Within r²SCAN+D3(BJ)+SOC, ZrTa8Nb2 in C2/m, no. 12 is found to have an average DOS within approximately ±0.4 eV of the Fermi level of 1.356 states/eV per atom.

A neutral Pt_i center in ZrPtSe4 in C2/m, no. 12 (calculated in a cell of 36 atoms) was studied in PBEsol0, where its computed largest energy gap near the Fermi level equals 0.420 eV and its computed ε(lowest unoccupied) − ε(highest occupied) equals 0.420 eV.

Within DFT (PBEsol), a Li_Hf center in 1T-HfS2 in P-3m1, no. 164 (on 1 of 9 sublattice sites) (remark: doubtful: it includes the strain energy of another functional's geometry) is found to have a substitution energy of 5.66 eV.

Within HSE06 hybrid DFT, a neutral V_Li center in LiBaBi in P4/nmm, no. 129 (calculated in a cell of 24 atoms) is found to have a computed largest energy gap near the Fermi level of 0.669 eV and a computed ε(lowest unoccupied) − ε(highest occupied) of 0.000 eV.

Within PET-OMat-S (machine-learned potential), InPd2SnBi in C2/m, no. 12 is found to have a bulk modulus of 77 GPa.

Within DFT (PBEsol), a ScCo4Sb2(1 0 0) slab in P42/mnm, no. 136 (d_slab = 7.3 Å) is found to have a surface energy of 1.46 J m-2.

Ca2CuAu in Cmmm, no. 65 was studied in DFT-LDA, where its V/N equals 21.2 Å^3/atom.

Within HISS, a 2D form of UWO4F4 is found to have a VBM depth below vacuum of 9.93 eV.

Within DFT (PBEsol), an O_N center (next to 3 Nb and 3 Ti) in Ti2Nb2CN3 in C2/m, no. 12 (with 16.7% oxygen) is found to have an average DOS within approximately ±0.4 eV of the Fermi level of 0.388 states/eV per atom.

Within vdW-DF2, a 2D form of W2Mo3S5Se5 in Cm, no. 8 (1-layer) (remark: doubtful) is found to have an electron affinity (EA) of 4.36 eV.

Within OFR2, a Pb_Tl center in LiTl2TiCl6 in R-3, no. 148 (on 1 of 8 sublattice sites) is found to have an average DOS within approximately ±0.4 eV of the Fermi level of 0.294 states/eV per atom, a spin polarization near E_F of 98.48 %, a total magnetic moment per cell of 5.001 μB and a largest on-site spin moment of 1.095 μB.

Within DFT (PBEsol), Hf substituting for Nb (site 1 of 4) in Ta2Nb7 in C2/m (1 in 28) is found to have an average DOS within approximately ±0.4 eV of the Fermi level of 1.362 states/eV per atom.

Within DFT-LDA, an Au_Al center in CsCl-type IrAl (on 1 of 16 sublattice sites) (remark: doubtful: it includes the strain energy of another functional's geometry) is found to have a substitution energy of 3.03 eV.

Within HSE06 hybrid DFT, Ta2WAl in P4/mmm, no. 123 is found to have an average DOS within approximately ±0.2 eV of the Fermi level of 0.399 states/eV per atom and an average band velocity magnitude at E_F of 4.196 10⁵ m/s.

Within r²SCAN+rVV10, a neutral V_Cl center (site 3 of 3) in Ru2Cl5I in Amm2, no. 38 (calculated in a cell of 32 atoms) is found to have a mean outward relaxation of the nearest neighbours around the defect of 0.109 Å and a maximum host-atom displacement of 0.254 Å.

a β-SrCN2(10-10) slab in R-3m, no. 166 (d_slab = 4.6 Å) was studied in r2SCAN meta-GGA, where its surface energy equals 1.00 J m-2.

a MnPt3Sb8(0001) slab in R-3, no. 148 (d_slab = 11.1 Å) was studied in DFT (PBEsol) (remark: not the ground state), where its work function equals 4.54 eV.

Within DD-RSH-CAM, a Bi_Mn center in K2MnH6 in Fm-3m, no. 225 (on 1 of 4 sublattice sites) (remark: doubtful: the run may have ended in a false, metastable or unconverged electronic or spin state) is found to have a total magnetic moment per cell of 8 μB.

Within r2SCAN meta-GGA, the (101) surface of MoRu3Si2 in P4/mmm (11.0 Å film) is found to have a computed VBM–CBM gap of 0.00 eV.

Within AM05, a P_N center (site 2 of 5) in Zr5Ti3N8 in P4/mmm, no. 123 (with 12.5% phosphorus) is found to have an average DOS within approximately ±0.4 eV of the Fermi level of 0.432 states/eV per atom.

Y3As2PO12 in C222, no. 21 was studied in vdW-DF3-opt2, where its computed VBM–CBM gap equals 4.03 eV.

Within r2SCAN meta-GGA, a Zr_Hf center in HfTa5C6 in P-3m1, no. 164 (on 1 of 4 sublattice sites) is found to have an average DOS within approximately ±0.4 eV of the Fermi level of 0.287 states/eV per atom.

The (110) surface of PdAu2Sn4 in C2/m (11.7 Å film) was studied in DFT (PBEsol) (remark: doubtful: this method may have relaxed the cell to another structure than the given one), where its average DOS within approximately ±0.2 eV of the Fermi level equals 0.438 states/eV per atom.

CoCu3Al6 in P3m1, no. 156 was studied in HSE06 hybrid DFT, where its computed VBM–CBM gap equals 0.00 eV.